First-principles data

## LuMgV₂O₆ (space group P2₁)
r²SCAN+U fit to orders results
spin stiffness D (fit to magnetic orderings): 75 meV Å²

## Cr₃MoO₈ (space group P2), transition: Curie
r²SCAN+U fit to orders results
spin stiffness D (fit to magnetic orderings): 87 meV Å²